Computed values

crystal  space group  case  method  remark  result  experiment
Ni1 Se1  -  two-dimensional (2D) nanosheet  PBE+SOC  -  work function 4.50 eV  -
Ca2Mg4AsBi3  P3m1  -  GGA-PBEsol  -  formation energy -0.64 eV per atom  -
Ga1 Ge2 Si1  P2, no. 3  -  LDA  -  formation energy 0.18 eV per atom  -
Nb1 O2  Pa$\bar{3}$, no. 205  -  LDA  -  density 6.657 g/cm³; mean distance to the nearest neighbour 2.042 Å; lattice constant a 4.995 Å; mean distance from the Nb site to its 6 nearest neighbours 2.042 Å  Nb1 O2 (tetragonal, I41/a): density 5.9 g/cm³ (theoretical density)
Na1 P1 Sr1  P$\bar{6}$2m, no. 189  +0.5% (0001) biaxial strain  GGA-PBE  -  energy relative to the unstrained cell 0.222 meV/atom; mean in-plane stress, positive in tension 0.401 GPa  -
Al1 As4 B3  Imm2, no. 44  -  PBE+D2  doubtful: it includes the strain energy of another functional's geometry  formation energy 0.56 eV per atom  -
Hf1 N1 Si1 Zr1  R3m, no. 160  -  PET-MAD-S 1.6 (machine-learned potential)  -  lowest optical phonon at the zone centre (negative if imaginary) 119.6 cm⁻¹  -
F2 H1 In1  P4/mmm, no. 123  -1.5% (001) biaxial strain  GGA-PBE  -  energy relative to the unstrained cell 5.739 meV/atom; mean in-plane stress, positive in tension -3.683 GPa  -
Ge1 P2 Yb1  P3m1, no. 156  using the EuGeP$_{2}$ cell parameters  r²SCAN  -  mean Fermi velocity 1.955 10⁵ m/s  -
Cd3 S1 Se1 Te1  P3m1, no. 156  biaxially strained by +3% in the (0001) plane, cell otherwise fixed  LDA  -  energy relative to the unstrained cell 18.10 meV/atom; mean in-plane stress, positive in tension 3.317 GPa  -
Cl6 K2 Sn1  Fm$\bar{3}$m, no. 225  -  PW91  doubtful  hole mass (harmonic mean over directions) 1.646 m_e  -
Ag3 Cu2 Ni1 Sn2  Pmm2, no. 25  -0.5% (010) biaxial strain  GGA-PBEsol  -  lattice constant a 4.447 Å; lattice constant b 5.677 Å; lattice constant c 4.993 Å; density 9.838 g/cm³; mean distance to the nearest neighbour 2.698 Å; shortest distance from Ni to its first shell of neighbours 2.641 Å  -
Gd2 P1 Se1  R$\bar{3}$m, no. 166  -  GGA-PBEsol  -  magnetic moment 0.00 μB per atom  -
tausonite (SrTiO$_{3}$)  -  uniaxial strain ∥ [110]: +2%  GGA-PBEsol  -  density 5.117 g/cm³; mean distance to the nearest neighbour 2.107 Å; shortest distance from O to its first shell of neighbours 1.937 Å; longest distance from O to its first shell of neighbours 1.960 Å; mean transverse strain -0.462 %  unstrained SrTiO3 (Pm-3m): density 5.13 g/cm³ (specific gravity)
Al2 Co1 Ru1  Fm$\bar{3}$m, no. 225  -  GGA-PBEsol  -  formation energy -0.62 eV per atom  -
Al2 Cu1 Ir1  P4/mmm, no. 123  -  GGA-PBE  -  density of states within about 0.2 eV of the Fermi level 0.276 states/eV per atom; mean Fermi velocity 7.059 10⁵ m/s; shear modulus (Hill average) 73.21 GPa; Young's modulus (Hill average) 191.1 GPa; elastic constant C11 236.6 GPa; elastic constant C12 123.1 GPa  -